| Formula | Symmetry | Functional | Result |
|---|---|---|---|
| SnGe3AsS2Cl | Pm | rev-vdW-DF2 | mean interatomic distance between tin and its 3 nearest neighbouring atoms 2.663 Å; mean interatomic distance between germanium and its 3 nearest neighbouring atoms 2.523 Å |
| C4GeSi2Sn3 | P1 | DFT-PBE | mean interatomic distance between tin and its 3 nearest neighbouring atoms 2.247 Å |